Simulation summary

1. Zn3Fe5 in Cmmm: r2SCAN meta-GGA formation energy from the elements 0.00 eV per atom
2. La4Co2Sn5 in C2/m: r2SCAN meta-GGA formation energy from the elements -0.66 eV per atom
3. W7AgSe16 in Cm: r2SCAN+rVV10 formation energy from the elements -0.41 eV per atom
4. Ba2CuWO6 in I4/mmm: r2SCAN meta-GGA formation energy from the elements -2.50 eV per atom
5. SrSbO2Cl in Cmcm: r2SCAN+rVV10 formation energy from the elements -2.39 eV per atom
6. Cs2SiSe4 in C2/m: r2SCAN meta-GGA formation energy from the elements -1.04 eV per atom
7. Ir2Ti2Ca in I4/mmm: r2SCAN+rVV10 formation energy from the elements -0.75 eV per atom
8. ZrHf4C4 in I4/m: r2SCAN meta-GGA formation energy from the elements -0.98 eV per atom
9. MnNbCl6 in P-31c: r2SCAN meta-GGA formation energy from the elements -1.54 eV per atom
10. AlGaSb2 in P-4m2: HSE06+D3 formation energy from the elements -0.18 eV per atom
11. UAgBr6 in C2: r2SCAN+rVV10 formation energy from the elements -1.19 eV per atom
12. Cd3Ba4Li2As6 in Cmcm: r2SCAN+rVV10 formation energy from the elements -1.03 eV per atom
13. Ge64F in P-43m, no spin: r2SCAN meta-GGA formation energy from the elements -0.03 eV per atom
14. MgLiRbO2 in C2/m: r2SCAN meta-GGA formation energy from the elements -2.10 eV per atom
15. AgCu3Ti in Pnma, nonmagnetic calculation: r2SCAN+rVV10 formation energy from the elements 0.01 eV per atom
16. Pb4Se3S in P4/mmm: r2SCAN+rVV10 formation energy from the elements -0.66 eV per atom